Q: What does r2SCAN meta-GGA give for Na3Li2UO6 in C2/m?
A: The net magnetic moment μ is 0.1 Bohr magnetons per atom.

Task: estimate the r2SCAN meta-GGA result for Au4AgPd3 in I4/mmm.
Answer: bulk modulus B 158 GPa

Task: estimate the r2SCAN meta-GGA result for CrAlCa2O5 in Ima2.
Answer: Neel temperature 185 K, magnetic transition temperature from mean-field theory (MFT) 395 K, θCW -411 K, magnon bandwidth 70 meV, maximum magnon velocity 30 km/s and min. magnon speed 4.4 km/s

Task: estimate the r2SCAN+rVV10 result for InCdAgS3 in Cm.
Answer: bulk-to-shear modulus ratio 4.50, vl 4.06 km/s, shear sound velocity 1.68 km/s, vm 1.90 km/s, Debye temperature 195 K and lower limit of lattice thermal conductivity 0.49 W m⁻¹ K⁻¹

Q: What does r2SCAN meta-GGA give for Ga2PtIrSr in P4/nmm?
A: The shortest Ir–Ga bond length is 2.49 Å, the shortest Pt–Ga bond length is 2.55 Å and the shortest Sr–Ga bond length is 3.30 Å.

Q: What does r2SCAN meta-GGA give for Ir2Li3H9 in P63/mmc?
A: The calculated min. direct gap (incl. SOC) is 1.95 eV.

Q: What does r2SCAN+rVV10 give for Ce2Te5 in Cmcm?
A: The average QTAIM atomic volume of Ce is 21.5 Å3 and the average QTAIM atomic volume of Te is 35.2 Å3.

Q: What does r2SCAN+U+rVV10 give for W2Rb3Cl9 in P63/mmc?
A: The average QTAIM atomic volume of Rb is 27.6 Å3, the average QTAIM atomic volume of W is 14.3 Å3 and the average QTAIM atomic volume of Cl is 29.6 Å3.